single gas-phase pair of neutral S and Ba atoms, lowest-energy spin-unrestricted solution found by scalar-relativistic r2SCAN -> expectation value of S² (0.6 Å apart) 2.01, expectation value of S² (0.7 Å apart) 2.01, expectation value of S² (0.8 Å apart) 2.01, expectation value of S² (0.9 Å apart) 2.01, expectation value of S² (1 Å apart) 2.00, expectation value of S² (1.1 Å apart) 2.00
single gas-phase pair of neutral Mn and Tl atoms, lowest-energy spin-unrestricted solution found by scalar-relativistic r2SCAN -> expectation value of S² (0.7 Å apart) 0.00, expectation value of S² (0.8 Å apart) 0.00, expectation value of S² (0.9 Å apart) 0.00, expectation value of S² (1 Å apart) 0.85, expectation value of S² (1.1 Å apart) 6.01, expectation value of S² (1.2 Å apart) 12.01